compound; system; functional; remark; result
CH3CH2CH2CH_ads on ruthenium (10-11); -; optB88-vdW//rev-vdW-DF2; "the same calculation in rev-vdW-DF2 missed its lab check; some starts fell apart, so it may be short-lived"; formation energy relative to CH4(g) and H2(g) 1.85 eV
CF3C(O)2CHC(O)O_ads on copper (111); -; r2SCAN+rVV10//rev-vdW-DF2; the same calculation in rev-vdW-DF2 missed its lab check; formation energy referenced to gas-phase H2O, CH4, HF and H2 8.51 eV
interstitial O in amorphous Ga-Zn oxide (Ga:Zn = 5:1); at a site where it rests at charge 0 as a peroxide ion, with O bonded to Ga at 1.82 Å, and O bonded to Zn at 1.92 Å, Ga at 1.92 Å, Fermi level at the conduction band minimum, against ½O2; HISS; "a learned potential made the glass; not checked against measurements, and a related check on crystals missed; one site in one model"; "energy required to form the defect in charge state 0 1.31 eV; energy required to form the defect in charge state -2 -2.88 eV"
MoBr2 on Si-terminated h-MoSi2(10-11); -; r2SCAN+rVV10//rev-vdW-DF2; "the same calculation in rev-vdW-DF2 missed its lab check; some starts fell apart, so it may be short-lived"; energy of formation from Mo(s), HBr(g) and H2(g) -2.55 eV
interstitial H2O (molecular or as 2 OH) in a-In-Ga-Zn-O with In:Ga:Zn = 5:1:6; at a site beside a void where it rests at charge 0 as two hydroxyls, with O bonded to Zn at 2.09 Å, In at 2.27 Å, In at 2.30 Å, and O bonded to Zn at 1.96 Å, Zn at 2.05 Å, Zn at 2.23 Å, Fermi level at the conduction band minimum, against water vapour; DD-PBE0; "a learned potential made the glass; not checked against measurements, and a related check on crystals missed; without dispersion; one site in one model; includes a lasting rearrangement of the glass"; energy required to form the defect in charge state 0 -0.50 eV
an O vacancy near the interface of monoclinic HfO2(001) on amorphous SiO2; 1.9 Å into the amorphous SiO2 from interface 2, at a site bonded to 2 Si, Fermi level at the VBM of monoclinic HfO2, against O2 molecules; HSE06; "one site in one model; not checked against measurements"; "formation energy of the +1 charge state 4.08 eV; formation energy of the 0 charge state 5.13 eV"
TaH2(NH2)Cp2 adsorbed on N-terminated ε-TaN(10-11); -; optB88-vdW//rev-vdW-DF2; the same calculation in rev-vdW-DF2 missed its lab check; formation energy referenced to solid Ta and gas-phase CH4, NH3 and H2 6.13 eV
(N2)_i in a-InGaZnO4 (3 K/ps quench); site next to a void, relaxing at q = 0 to an N2 molecule with no N–metal bonds, Fermi level at the CBM, referenced to gas-phase N2; HSE06; "a learned potential made the glass; not checked against measurements; without dispersion; one site in one model"; energy required to form the defect in charge state 0 1.14 eV
CCC adsorbed on Al-terminated θ-CuAl2(001); -; RPBE//rev-vdW-DF2; "the same calculation in rev-vdW-DF2 missed its lab check; the surface itself rearranges"; formation energy relative to CH4(g) and H2(g) 6.14 eV
CCO adsorbed on Rh(211) precovered with 5.6 O per nm²; 1.07 nm² cell; r2SCAN+rVV10//rev-vdW-DF2; "the same calculation in rev-vdW-DF2 missed its lab check on clean surfaces; the search may have missed a lower arrangement of the layer; the slab's lower magnetic state isn't used"; "reaction energy to form it from the gases CH4, H2O and H2 3.17 eV; adsorption energy difference from the bare surface (positive if weaker) 0.46 eV"
BF_ads on molybdenum (111); -; r2SCAN+rVV10//rev-vdW-DF2; the same calculation in rev-vdW-DF2 missed its lab check; reaction energy to form it from the gases BH3, HF and H2 -2.70 eV
one added water molecule (whole or as two hydroxyls) in amorphous In-Ga-Zn oxide (In:Ga:Zn = 3:1:1); at a site beside a void where it rests at charge 0 as a whole molecule, with O bonded to In at 2.33 Å, In at 2.59 Å, Fermi level at the conduction band minimum, against water vapour; HSE06; "a learned potential made the glass; not checked against measurements, and a related check on crystals missed; without dispersion; one site in one model"; energy required to form the defect in charge state 0 -0.52 eV